First-principles data

EAM (force field) predicts that Cu3Co2Ni (P-3m1, No. 164) (remark: without LO-TO splitting) has a highest Γ-point phonon frequency of 254 cm^-1.